Computed values

| Crystal | Symmetry | Case | Functional | Remark | Result |
|---|---|---|---|---|---|
| In3Ga4P6As | R3m | +1.5% biaxial strain in the (0001) plane | r²SCAN+D3(BJ) | - | energy relative to the unstrained cell 5.185 meV/atom; mean in-plane stress, positive in tension 2.390 GPa |
| ordered In0.75Ga0.25P | Amm2 | - | GGA-PBEsol | without LO-TO splitting | highest zone-center phonon frequency 340 cm-1 |
| Sr2GeSiN4 | I-4 | - | optB88-vdW | - | hole mass (harmonic mean over directions) 1.384 m_e |
| BaV2PdO8 | P-3 | +2% biaxial strain in the (11-20) plane | DD-RSH-CAM | - | computed smallest direct gap 4.505 eV |
| TiMoRu3Co3 | P4mm | - | revTPSS | - | volume 12.5 Å³/atom |
| AlBiO3 | C2/m | - | MACE-MPA-0 (machine-learned potential) | - | volume 12.7 Å³/atom |
| HgB2C8N8 | P-3m1 | +3% biaxial strain in the (0001) plane | PBEsol0 | - | computed smallest direct gap 7.284 eV |
| NbPt2S2Se4 | P3m1 | - | r²SCAN+D3(BJ) | - | density of states within about 0.2 eV of the Fermi level 0.293 states/eV per atom |
| ScPdAs | F-43m | - | PET-OMAD-S (machine-learned potential) | - | bulk modulus 117 GPa |
| TiNb2N3 | P63/mmc | - | GGA-PBEsol | - | density of states within about 0.4 eV of the Fermi level 0.356 states/eV per atom; shear modulus (Hill average) 186.0 GPa; Young's modulus (Hill average) 468.3 GPa; elastic constant C11 598.8 GPa; elastic constant C12 201.1 GPa; elastic constant C13 161.6 GPa |
| HfTiAg | P4/nmm | - | HSE | - | volume 18.8 Å³/atom |
| MgTa3B8 | P6/mmm | - | HSE | - | computed band gap 0.00 eV |
| MgMnNi4Au2N2 | I4/mmm | - | MACE-MPA-0 (machine-learned potential) | not the ground state | shear modulus (Hill average) 61.59 GPa; Young's modulus (Hill average) 162.3 GPa; highest zone-centre vibration of the computed cell 530.7 cm⁻¹; energy of mixing from MgNi2AuN and MnNi2AuN in the P4/mmm structure -3.505 meV/atom; Poisson's ratio (Hill average) 0.318; longitudinal speed of sound in a polycrystal 4.760 km/s |
| HfZr2O | Cmmm | - | GGA-PBEsol | - | volume 17.0 Å³/atom |
| Cd5HgSSe5 | R3 | - | r²SCAN | without LO-TO splitting | highest zone-center phonon frequency 258 cm-1 |
| Sc2Sb | P4/nmm | - | GGA-PBEsol | - | formation energy -0.84 eV/atom |